[rVV10] MoReS2Te2 [P3m1, trigonal], Nb_Re center (site 1 of 2), site fraction 1/6: ΔE_sub = -3.29 eV
[BEEF-vdW] (010) USi surface [Pnma, orthorhombic], film thickness 7.0 Å (remark: doubtful): work function = 4.18 eV
[HSE06] Nb3CrAl2C2 [P3m1, trigonal], v_C^{×} center (next to 6 Nb), supercell size: 32 atoms: DOS near E_F (about ±0.4 eV) = 0.322 states/eV per atom
[PET-OMAD-S (machine-learned potential)] MoWGe2Si2 [Amm2, orthorhombic]: bulk elastic modulus = 194 GPa
[PBEsol+DMFT] CrMo2C2 [C2/m, monoclinic]: largest long-lived d-shell local moment in the paramagnetic state = 1.133 μB, largest instantaneous d-shell magnetic moment = 2.175 μB, mass enhancement m*/m = 1.951
[HSE06] Cd5Zn5S8Te2 [P1, triclinic], Tl_Cd center (site 5 of 5), site fraction 1/10 (remark: doubtful: the run may have ended in a false, metastable or unconverged electronic or spin state): calculated maximum bandgap in the neighbourhood of the Fermi energy = 0.792 eV, calculated energy gap between occupied and unoccupied states = 0.000 eV, total spin moment per cell = 0.000 μB, maximum site-projected spin moment = 0.000 μB
[PBEsol] Mn5Ni [P-62m, hexagonal]: DOS near E_F (about ±0.2 eV) = 1.281 states/eV per atom, isotropic shear modulus μ (Hill approximation) = 132.2 GPa, Young's modulus E in the Hill approximation = 346.2 GPa, stiffness matrix element C11 = 470.3 GPa, stiffness matrix element C12 = 254.1 GPa, stiffness matrix element C13 = 178.6 GPa
[optPBE-vdW] PdAu4Ag3, (100) film, about 10 Å thick ({110} on the underlying tetragonal axes): work function = 5.00 eV